First-principles data

compound & symmetry & theory & computed minimum direct band gap [eV] \\
\hline
Rb2SiO3 & Cmcm & DFT (r2SCAN) & 4.24 \\